Computed values

We ran LDA on SrCuGaN [P4/nmm] (remark: doubtful: it includes the strain energy of another functional's geometry) and found that its E_form is -0.51 eV/atom.